G0W0@ωB97X-D3(BJ)//ωB97X-D3(BJ) predicts that gaseous NbF5(OMe2) (name: (dimethyl ether)pentafluoroniobium) (remark: not checked against measurements) has a binding energy of occupied level 19 (counted from the highest, with levels of like energy grouped) of 33.7 eV, a binding energy of occupied level 20 (counted from the highest, with levels of like energy grouped) of 35.2 eV and a binding energy of occupied level 21 (counted from the highest, with levels of like energy grouped) of 36.3 eV. G0W0@ωB97X-D3(BJ)//ωB97X-D3(BJ) gives gaseous Mg(thd) (name: (2,2,6,6-tetramethyl-3,5-heptanedionato)magnesium) (remark: not checked against measurements) a binding energy of occupied level 19 (counted from the highest, with levels of like energy grouped) of 17.2 eV, a binding energy of occupied level 20 (counted from the highest, with levels of like energy grouped) of 17.6 eV, a binding energy of occupied level 21 (counted from the highest, with levels of like energy grouped) of 19.5 eV, a binding energy of occupied level 22 (counted from the highest, with levels of like energy grouped) of 20.9 eV, a binding energy of occupied level 23 (counted from the highest, with levels of like energy grouped) of 22.4 eV and a binding energy of occupied level 24 (counted from the highest, with levels of like energy grouped) of 23.7 eV. G0W0@ωB97X-D3(BJ)//ωB97X-D3(BJ) predicts that gaseous Ta(iPr)Cl4 (name: tetrachloro(isopropyl)tantalum) (remark: not checked against measurements) has a binding energy of occupied level 19 (counted from the highest, with levels of like energy grouped) of 24.9 eV, a binding energy of occupied level 20 (counted from the highest, with levels of like energy grouped) of 25.0 eV and a binding energy of occupied level 21 (counted from the highest, with levels of like energy grouped) of 25.4 eV. G0W0@ωB97X-D3(BJ)//ωB97X-D3(BJ) predicts that gaseous MoCl(PMe3)2 (name: chlorobis(trimethylphosphine)molybdenum) (remark: not checked against measurements) has a binding energy of occupied level 19 (counted from the highest, with levels of like energy grouped) of 15.8 eV, a binding energy of occupied level 20 (counted from the highest, with levels of like energy grouped) of 18.0 eV, a binding energy of occupied level 21 (counted from the highest, with levels of like energy grouped) of 22.4 eV, a binding energy of occupied level 22 (counted from the highest, with levels of like energy grouped) of 22.6 eV and a binding energy of occupied level 23 (counted from the highest, with levels of like energy grouped) of 24.4 eV. G0W0@ωB97X-D3(BJ)//ωB97X-D3(BJ) gives gaseous Nb(OEt)5 (name: pentaethoxoniobium) (remark: not checked against measurements) a binding energy of occupied level 19 (counted from the highest, with levels of like energy grouped) of 19.8 eV, a binding energy of occupied level 20 (counted from the highest, with levels of like energy grouped) of 20.0 eV, a binding energy of occupied level 21 (counted from the highest, with levels of like energy grouped) of 23.7 eV, a binding energy of occupied level 22 (counted from the highest, with levels of like energy grouped) of 29.6 eV and a binding energy of occupied level 23 (counted from the highest, with levels of like energy grouped) of 30.1 eV. G0W0@ωB97X-D3(BJ)//ωB97X-D3(BJ) gives gaseous CoCp(PF3) (name: (cyclopentadienyl)(trifluorophosphine)cobalt) (remark: not checked against measurements) a binding energy of occupied level 19 (counted from the highest, with levels of like energy grouped) of 14.1 eV, a binding energy of occupied level 20 (counted from the highest, with levels of like energy grouped) of 15.7 eV, a binding energy of occupied level 21 (counted from the highest, with levels of like energy grouped) of 16.1 eV, a binding energy of occupied level 22 (counted from the highest, with levels of like energy grouped) of 17.3 eV, a binding energy of occupied level 23 (counted from the highest, with levels of like energy grouped) of 17.5 eV and a binding energy of occupied level 24 (counted from the highest, with levels of like energy grouped) of 18.0 eV. G0W0@ωB97X-D3(BJ)//ωB97X-D3(BJ) gives gaseous HfCp2(OMe)2 (name: bis(cyclopentadienyl)dimethoxohafnium) (remark: not checked against measurements) a binding energy of occupied level 19 (counted from the highest, with levels of like energy grouped) of 29.2 eV. G0W0@ωB97X-D3(BJ)//ωB97X-D3(BJ) predicts that gaseous IrF2Cl (name: chlorodifluoroiridium) (remark: not checked against measurements) has a binding energy of occupied level 19 (counted from the highest, with levels of like energy grouped) of 17.4 eV, a binding energy of occupied level 20 (counted from the highest, with levels of like energy grouped) of 18.0 eV, a binding energy of occupied level 21 (counted from the highest, with levels of like energy grouped) of 18.4 eV, a binding energy of occupied level 22 (counted from the highest, with levels of like energy grouped) of 25.6 eV, a binding energy of occupied level 23 (counted from the highest, with levels of like energy grouped) of 36.6 eV and a binding energy of occupied level 24 (counted from the highest, with levels of like energy grouped) of 37.3 eV. G0W0@ωB97X-D3(BJ)//ωB97X-D3(BJ) gives gaseous Rh(NH2)(chd) (name: amido(1,3-cyclohexadiene)rhodium) (remark: not checked against measurements) a binding energy of occupied level 19 (counted from the highest, with levels of like energy grouped) of 20.1 eV, a binding energy of occupied level 20 (counted from the highest, with levels of like energy grouped) of 23.4 eV, a binding energy of occupied level 21 (counted from the highest, with levels of like energy grouped) of 24.0 eV, a binding energy of occupied level 22 (counted from the highest, with levels of like energy grouped) of 24.8 eV and a binding energy of occupied level 23 (counted from the highest, with levels of like energy grouped) of 26.4 eV. G0W0@ωB97X-D3(BJ)//ωB97X-D3(BJ) predicts that gaseous HtBu-amd (name: N,N'-di-tert-butylacetamidine) (remark: not checked against measurements) has a binding energy of occupied level 19 (counted from the highest, with levels of like energy grouped) of 22.1 eV, a binding energy of occupied level 20 (counted from the highest, with levels of like energy grouped) of 23.2 eV, a binding energy of occupied level 21 (counted from the highest, with levels of like energy grouped) of 24.1 eV, a binding energy of occupied level 22 (counted from the highest, with levels of like energy grouped) of 25.2 eV, a binding energy of occupied level 23 (counted from the highest, with levels of like energy grouped) of 27.0 eV and a binding energy of occupied level 24 (counted from the highest, with levels of like energy grouped) of 29.0 eV. G0W0@ωB97X-D3(BJ)//ωB97X-D3(BJ) predicts that gaseous Ru(C2H4)(CO)4 (name: tetracarbonyl(ethylene)ruthenium) (remark: not checked against measurements) has a binding energy of occupied level 19 (counted from the highest, with levels of like energy grouped) of 24.0 eV and a binding energy of occupied level 20 (counted from the highest, with levels of like energy grouped) of 35.0 eV.